According to DFT-r2SCAN, ErCuP$_2$ in Pnma, #62 has a field gradient Vzz (Cu) of 0.64 ×10²¹ V/m², a field gradient's asymmetry (Cu) of 0.08, a quadrupole coupling size (Cu) of 3.41 MHz and a highest NQR line (Cu) of 1.71 MHz.
At the r2SCAN+rVV10 level, C$_4$H$_9$CuNO$_3$ in P2$_1$/c, #14 shows a field gradient Vzz (N) of -5.41 ×10²¹ V/m², a field gradient's asymmetry (N) of 0.53, a quadrupole coupling size (N) of 2.67 MHz, a highest NQR line (N) of 2.36 MHz, a field gradient Vzz (Cu) of -9.13 ×10²¹ V/m² and a field gradient's asymmetry (Cu) of 0.11.